Simulation summary

Fe3Pt13 [Amm2]
functional: GGA-PBEsol
average transport spin polarization P (phonon scattering only): 63 %
maximum spin polarization of the phonon-limited current over all directions: 67 %
magnitude of the mean phonon-limited current spin polarization: 63 %
electrical resistivity due to phonon scattering at 300 K along the least resistive direction: 23.04 μΩ cm

AlCo2 [P-3m1]
functional: GGA-PBEsol
average transport spin polarization P (phonon scattering only): 85 %
maximum spin polarization of the phonon-limited current over all directions: 89 %
magnitude of the mean phonon-limited current spin polarization: 85 %
electrical resistivity due to phonon scattering at 300 K along the least resistive direction: 13.52 μΩ cm

Fe13Ge3 [Pm-3m]
functional: GGA-PBEsol
average transport spin polarization P (phonon scattering only): 60 %
maximum spin polarization of the phonon-limited current over all directions: 60 %
magnitude of the mean phonon-limited current spin polarization: 60 %
electrical resistivity due to phonon scattering at 300 K along the least resistive direction: 31.24 μΩ cm

As2CaCo2 [I4/mmm]
functional: GGA-PBEsol
average transport spin polarization P (phonon scattering only): -6 %
maximum spin polarization of the phonon-limited current over all directions: 12 %
magnitude of the mean phonon-limited current spin polarization: 6 %
electrical resistivity due to phonon scattering at 300 K along the least resistive direction: 17.04 μΩ cm

MnFe14Ga [Cmmm]
functional: GGA-PBEsol
average transport spin polarization P (phonon scattering only): 24 %
maximum spin polarization of the phonon-limited current over all directions: 27 %
magnitude of the mean phonon-limited current spin polarization: 24 %
electrical resistivity due to phonon scattering at 300 K along the least resistive direction: 23.89 μΩ cm

Fe6Ga [R-3m]
functional: GGA-PBEsol
average transport spin polarization P (phonon scattering only): 55 %
maximum spin polarization of the phonon-limited current over all directions: 58 %
magnitude of the mean phonon-limited current spin polarization: 55 %
electrical resistivity due to phonon scattering at 300 K along the least resistive direction: 25.78 μΩ cm

Co7Ge [Pmm2]
functional: GGA-PBEsol
average transport spin polarization P (phonon scattering only): 91 %
maximum spin polarization of the phonon-limited current over all directions: 93 %
magnitude of the mean phonon-limited current spin polarization: 91 %
electrical resistivity due to phonon scattering at 300 K along the least resistive direction: 10.68 μΩ cm

GdGa [Cmcm]
functional: GGA-PBEsol
average transport spin polarization P (phonon scattering only): 23 %
maximum spin polarization of the phonon-limited current over all directions: 49 %
magnitude of the mean phonon-limited current spin polarization: 23 %
electrical resistivity due to phonon scattering at 300 K along the least resistive direction: 56.03 μΩ cm

GdNi2 [Fd-3m]
functional: GGA-PBEsol
average transport spin polarization P (phonon scattering only): 13 %
maximum spin polarization of the phonon-limited current over all directions: 13 %
magnitude of the mean phonon-limited current spin polarization: 13 %
electrical resistivity due to phonon scattering at 300 K along the least resistive direction: 24.62 μΩ cm

Gd2Co2Zn [Immm]
functional: GGA-PBEsol
average transport spin polarization P (phonon scattering only): -14 %
maximum spin polarization of the phonon-limited current over all directions: 15 %
magnitude of the mean phonon-limited current spin polarization: 14 %
electrical resistivity due to phonon scattering at 300 K along the least resistive direction: 49.36 μΩ cm